First-principles data

According to r2SCAN+rVV10, TaNbW2Se3S5 (Pm, No. 6) (remark: doubtful: it includes the strain energy of another functional's geometry) has an energy of mixing from TaNbW2Se8 and TaNbW2S8 in the Pmm2 structure of -2.937 meV/atom.